{"compound": "cobalt substituting for aluminum at the Σ7 (321)[-111] symmetric tilt grain boundary in CsCl-type RuAl", "system": "one solute atom per 1.00 nm²", "method": "DFT (r2SCAN)", "remark": "not checked against measurements; the host has moments that may be an artifact", "Rice-Wang change in work of separation per solute atom, solute at its most stable site on either fracture surface (negative if embrittling) [eV]": 0.15, "areal change in separation energy caused by the solute, for the most favorable site on either fracture surface [J/m2]": 0.02, "energy to transfer the solute from a substitutional site in bulk RuAl to its most stable site on either fracture surface [eV]": -0.07}
{"compound": "P substituting for Ti at the (101) twin boundary in C54 TiSi2", "system": "one solute atom per 0.80 nm², with a the shortest axis and c the longest", "method": "DFT (r2SCAN)", "remark": "not checked against measurements; the host has moments that may be an artifact", "Rice-Wang change in work of separation per solute atom, solute at its most stable site on either fracture surface (negative if embrittling) [eV]": -3.18, "areal change in separation energy caused by the solute, for the most favorable site on either fracture surface [J/m2]": -0.63, "energy to transfer the solute from a substitutional site in bulk TiSi2 to its most stable site on either fracture surface [eV]": -3.74}
{"compound": "zinc at the Σ3 (111)[1-10] symmetric tilt grain boundary in fcc rhodium", "system": "one solute atom per 0.75 nm²", "method": "DFT (r2SCAN)", "remark": "only its sign was checked against measurements; the host has moments that may be an artifact", "Rice-Wang change in work of separation per solute atom, solute at its most stable site on either fracture surface (negative if embrittling) [eV]": -0.44, "areal change in separation energy caused by the solute, for the most favorable site on either fracture surface [J/m2]": -0.09}
{"compound": "Mg at the Ru(0001)/Ta-terminated WC-type TaN(0001) coincidence interface", "system": "one solute atom per 1.01 nm², matched at 16:13 surface cells, rotated by 13.9°, TaN strained by 2.2% and 2.2%", "method": "DFT (r2SCAN)", "remark": "this method missed its lab check; an idealized interface, with no sites tried inside the TaN; the host has moments that may be an artifact; the conductor would break within itself first", "effect of solute on work of separation, per solute atom, Rice-Wang (positive = cohesion-enhancing, negative = embrittling), Ru-side fracture surface carrying the solute [eV]": -1.38, "change in the Griffith work of interfacial separation due to the solute (solute on the Ru fracture surface) [J/m2]": -0.22}
{"compound": "palladium at the coincidence-lattice interface of rhodium (111) with the titanium-terminated (111) face of TiN", "system": "one solute atom per 1.00 nm², matched at 16:13 surface cells, rotated by 13.9°, TiN strained by -0.4% and -0.4%", "method": "DFT (PBEsol)", "remark": "the same calculation in r2SCAN missed its lab check; an idealized interface, with no sites tried inside the TiN; the conductor would break within itself first", "change in Griffith work of interfacial separation per solute atom (Rice-Wang, negative if embrittling), solute on the TiN fracture surface [eV]": -0.66}
{"compound": "tin at the coincidence-lattice interface of rhodium (111) with the (0001) face of β-phase Si3N4", "system": "one solute atom per 1.56 nm², matched at 25:3 surface cells, rotated by 30°, Si3N4 strained by 2% and 2%", "method": "DFT (r2SCAN)", "remark": "this method missed its lab check; an idealized interface, with no sites tried inside the Si3N4; the host has moments that may be an artifact; the fracture surfaces are metastable", "effect of solute on work of separation, per solute atom, Rice-Wang (positive = cohesion-enhancing, negative = embrittling), Rh-side fracture surface carrying the solute [eV]": -0.87, "change in the Griffith work of interfacial separation due to the solute (solute on the Rh fracture surface) [J/m2]": -0.09}
{"compound": "silicon at the Σ11 (332)[1-10] symmetric tilt boundary of body-centered cubic W", "system": "one solute atom per 0.94 nm²", "method": "DFT (r2SCAN)", "remark": "only its sign was checked against measurements", "effect of solute on work of separation, per solute atom, Rice-Wang (positive = cohesion-enhancing, negative = embrittling), without solute rearrangement to other surface sites [eV]": -0.94, "change in ideal work of separation per area, solute remaining where cleavage leaves it [J/m2]": -0.16}
{"compound": "substitutional Ru on a Mo site at the tetragonal MoSi2(110)/β-Si3N4(0001) coincidence interface", "system": "one solute atom per 0.53 nm², matched at 3:1 surface cells, rotated by 29.9°, Si3N4 strained by 3.1% and 2.8%", "method": "DFT (r2SCAN)", "remark": "this method missed its lab check; an idealized interface, with no sites tried inside the Si3N4; the fracture surfaces are metastable", "change in Griffith work of interfacial separation per solute atom (Rice-Wang, negative if embrittling), solute on the MoSi2 fracture surface [eV]": 0.71, "solute effect on work of separation, ΔW_sep per unit area, solute on the MoSi2 cleavage surface [J/m2]": 0.21}
{"compound": "cobalt at the coincidence-lattice interface between Mo(110) and the N-terminated (000-1) face of wurtzite-structure AlN", "system": "one solute atom per 0.84 nm², matched at 6:5 surface cells, rotated by 19.5°, AlN strained by 1.4% and -0.6%", "method": "DFT (PBEsol)", "remark": "the same calculation in r2SCAN missed its lab check; an idealized interface, with no sites tried inside the AlN", "effect of solute on work of separation, per solute atom, Rice-Wang (positive = cohesion-enhancing, negative = embrittling), Mo-side fracture surface carrying the solute [eV]": -0.10}
{"compound": "sulfur at the (10-13)[1-210] symmetric tilt grain boundary in hcp ruthenium", "system": "one solute atom per 0.67 nm²", "method": "DFT (r2SCAN)", "remark": "only its sign was checked against measurements; the host has moments that may be an artifact", "Rice-Wang change in work of separation per solute atom, solute at its most stable site on either fracture surface (negative if embrittling) [eV]": -3.54, "areal change in separation energy caused by the solute, for the most favorable site on either fracture surface [J/m2]": -0.85}
{"compound": "Si at the coincidence interface of Ru(0001) with TiN(001)", "system": "one solute atom per 1.01 nm², matched at 16:11 surface cells, rotated by 4.3°, TiN strained by 3.1% and -0.2%", "method": "RPBE", "remark": "the same calculation in r2SCAN missed its lab check; an idealized interface, with no sites tried inside the TiN", "effect of solute on work of separation, per solute atom, Rice-Wang (positive = cohesion-enhancing, negative = embrittling), Ru-side fracture surface carrying the solute [eV]": 0.05}
{"compound": "C interstitial at the Al-terminated θ-CuAl2(001)–N-terminated WC-type TaN(0001) coincidence interphase boundary", "system": "one solute atom per 1.08 nm², matched at 3:15 surface cells, rotated by 15°, TaN strained by 0.1% and -3.7%", "method": "RPBE", "remark": "the same calculation in r2SCAN missed its lab check; an idealized interface, with no sites tried inside the TaN; the fracture surfaces are metastable; the conductor would break within itself first", "change in Griffith work of interfacial separation per solute atom (Rice-Wang, negative if embrittling), solute on the TaN fracture surface [eV]": 0.45}